{"compound": "CuO2Sn", "space_group": "P4mm, no. 99", "system": "(001)-plane biaxial strain: -1.2%", "method": "rev-vdW-DF2", "remark": "doubtful", "density of states within about 0.2 eV of the Fermi level [states/eV per atom]": 0.249}
{"compound": "Ir4SiGe3", "space_group": "Pm", "method": "rSCAN", "density of states within about 0.2 eV of the Fermi level [states/eV per atom]": 0.488}
{"compound": "BiGeMgP", "space_group": "R3m, no. 160", "system": "under uniaxial strain of +0.8% in the [1-100] direction", "method": "DFT (PBE)", "remark": "doubtful", "density of states within about 0.2 eV of the Fermi level [states/eV per atom]": 0.375}
{"compound": "orthorhombic NiGe", "space_group": "Pnma", "system": "+1.6% uniaxial strain along [100]", "method": "DFT (r2SCAN)", "density of states within about 0.2 eV of the Fermi level [states/eV per atom]": 0.297, "energy relative to the unstrained cell [meV/atom]": 1.802, "uniaxial stress, positive in tension [GPa]": 2.719}
{"compound": "Fe6GaSn", "space_group": "P4/mmm, no. 123", "method": "DFT (PBEsol)", "density of states within about 0.2 eV of the Fermi level [states/eV per atom]": 0.533, "spin polarisation near the Fermi level [%]": -66.88, "largest spin moment on one atom [μB]": 2.320}
{"compound": "LiLaVAs2", "space_group": "Pmmm", "system": "+3.6% biaxial strain in the (100) plane", "method": "DFT (LDA)", "density of states within about 0.2 eV of the Fermi level [states/eV per atom]": 0.695, "spin polarisation near the Fermi level [%]": 30.67, "largest spin moment on one atom [μB]": 1.516, "mean in-plane stress, positive in tension [GPa]": 3.510}
{"compound": "C3Nb4W2", "space_group": "C2/m, no. 12", "method": "DFT (r2SCAN)", "density of states within about 0.2 eV of the Fermi level [states/eV per atom]": 0.405}
{"compound": "MoS4Zr", "space_group": "P-6m2, no. 187", "system": "in the MoReS4 lattice", "method": "PBE+D3(BJ)", "remark": "doubtful", "density of states within about 0.2 eV of the Fermi level [states/eV per atom]": 0.196}
{"compound": "CrN4W3", "space_group": "R-3m, no. 166", "method": "DFT (PBE)", "remark": "doubtful", "density of states within about 0.2 eV of the Fermi level [states/eV per atom]": 0.437, "largest spin moment on one atom [μB]": 2.686}
{"compound": "C5Si3Ta2", "space_group": "R3m, no. 160", "method": "LDA (VWN)", "density of states within about 0.2 eV of the Fermi level [states/eV per atom]": 0.210}
{"compound": "tantalum(IV) selenide (TaSe2)", "system": "two-dimensional structure", "method": "DFT (PBEsol)", "density of states within about 0.2 eV of the Fermi level [states/eV per atom]": 0.797, "mean in-plane Young's modulus of the sheet [N/m]": 90.42}
{"compound": "SrRuSe3", "space_group": "Imma", "method": "PBE+rVV10L", "density of states within about 0.2 eV of the Fermi level [states/eV per atom]": 0.870}